Simulation summary

the L10 AgAu(100) surface was studied in r2SCAN, where its surface energy equals 1.04 J/m².
Within r²SCAN+rVV10, cubic TbZn(110) on top of monoclinic SrBi$_2$O$_4$(100) is found to have a shortest distance across of 2.05 Å and an interface dipole of 1.68 eV.
Within r²SCAN+rVV10, cubic Al(111) on top of trigonal IrGe$_4$(10$\bar{1}$1), coincidence cell 2 is found to have a work of separation of 1.63 J/m², a shortest distance across of 2.44 Å and a contact potential of -0.537 eV.
Within r2SCAN, Cu3Si in P63/mmc is found to have a density of 7.80 g/cm³, an energy above competing phases of 24 meV/atom, a cohesive energy of 4.14 eV/atom and a states at Fermi level of 0.25 per eV per atom.
Within r²SCAN+rVV10, Fm-3m CaO(100) on P-421m BaSe3(001) is found to have a work of separation of 0.332 J/m², a shortest distance across of 3.07 Å and an interface dipole of -0.693 eV.
the Ni(001)/scheelite-type CaWO$_4$(001) interface was studied in r²SCAN+rVV10 (remark: this method failed a lab check: a work of adhesion's change between two substrates), where its work of separation equals 1.21 J/m², its work of adhesion (at most twice the metal's surface energy) equals 1.21 J/m² and its contact angle equals 126 degrees.
cubic Li(110) on top of orthorhombic SrRuO$_3$(010), coincidence cell 3 was studied in r²SCAN+rVV10, where its work of separation equals 3.56 J/m², its shortest distance across equals 1.79 Å and its contact potential equals -1.48 eV.
Within r²SCAN+rVV10 with HSE06 band edges, a cubic Co(100)/tetragonal Ag$_2$BaGeS$_4$(001) Schottky contact (remark: this method failed a lab check: a barrier's change between two metals on one substrate) is found to have an electron barrier of 1.00 eV and a hole barrier of 0.622 eV.